Computed values

Within r2SCAN, ordered Na₀.₅Li₀.₅ScS₂ in P3m1 ((1+1) SL) is found to have an onset of strong absorption (10 per μm) of 2.864 eV, a reflectance at 589 nm of 22.43 %, a refractive index at 589 nm of 2.800, an extinction coefficient at 589 nm of 0.000, a refractive index at 193 nm of 1.764 and an extinction coefficient at 193 nm of 1.675. Within PBEsol, ordered In₀.₅Ga₀.₅VO₄ in P1̄ ((2+2) SL) is found to have a formation energy of -2.1 eV per atom. Within SevenNet-l3i5 (machine-learned potential), the Mn-Rh-Co-Ga compound MnRhCoGa in F4̄3m is found to have a shear modulus (Hill average) of 22.93 GPa, a Young's modulus (Hill average) of 65.55 GPa, an elastic constant C11 of 160.1 GPa, an elastic constant C12 of 152.2 GPa, an elastic constant C44 of 58.86 GPa and a Poisson's ratio (Hill average) of 0.429. Within mBEEF, the Hf-Zr-Ti-In compound HfZr₃Ti₃In in P6̄m2 ((1+1) SL) is found to have a density of states within about 0.4 eV of the Fermi level of 1.087 states/eV per atom. Within PBEsol, the Ta-W-Ru compound Ta₄WRu₃ in P4/mmm is found to have an elastic constant C33 of 412.2 GPa, an elastic constant C44 of 93.94 GPa, a highest zone-centre vibration of the computed cell of 203.3 cm⁻¹ and a Poisson's ratio (Hill average) of 0.383. Within PBEsol, ordered Mg₀.₅Cd₀.₅Te₀.₅Se₀.₅ in Cm ((4+4) SL) is found to have a density of states within about 0.4 eV of the Fermi level of 0.182 states/eV per atom. ordered V₃Al₀.₅Ga₀.₅ in Pm3̄ ((1+1) SL) was studied in PBEsol (remark: doubtful), where its magnetic moment equals 0.1 μB per atom. Within MACE-MPA-0 (machine-learned potential), ordered Ba₁.₅Sr₁.₅SnO in R3̄m ((2+2) SL) is found to have a volume of 30 Å³ per atom. LaAuCuGaSn in P4/nmm ((1+1) SL) was studied in PBEsol, where its formation energy equals -0.6 eV per atom. Na₂RhSbSe₄ in P2₁/m ((2+2) SL) was studied in BEEF-vdW (remark: doubtful: the gap is so narrow that the bands may be inverted), where its hole mass (harmonic mean over directions) equals 0.949 m_e. Ba₂CuO₃ (barium copper oxide) in Immm was studied in r2SCAN+rVV10, where its density of states within about 0.4 eV of the Fermi level equals 0.121 states/eV per atom. Within HSE06, K2ScInO4 in P-3m1 (1 + 1 superlattice) is found to have a density of 4.432 g/cm³, a mean distance to the nearest neighbour of 2.316 Å, a lattice constant a of 3.263 Å, a lattice constant c of 12.27 Å, a mean distance from In to its 6 nearest neighbours of 2.206 Å and a mean distance from Sc to its 6 nearest neighbours of 2.168 Å. AlGaN2 in P3m1 (3 + 3 superlattice) was studied in PBEsol, where its hole mass (harmonic mean over directions) equals 0.666 m_e, its shear modulus (Hill average) equals 113.4 GPa, its Young's modulus (Hill average) equals 285.1 GPa, its Poisson's ratio (Hill average) equals 0.257, its Vickers hardness (empirical estimate) equals 17.12 GPa and its longitudinal speed of sound in a polycrystal equals 8.551 km/s. the Pt-Pd-Co compound PtPdCo₃ in Imm2 was studied in HSE12, where its density of states within about 0.4 eV of the Fermi level equals 0.281 states/eV per atom, its spin polarisation near the Fermi level equals -19.99 % and its largest spin moment on one atom equals 2.300 μB. Within PBEsol, Pb₃NBi in P6₃/mmc is found to have a calculated band gap of 0.0 eV. Within LDA, Cu3FeSe4 in P-43m is found to have a magnetic moment of 0.4 μB per atom.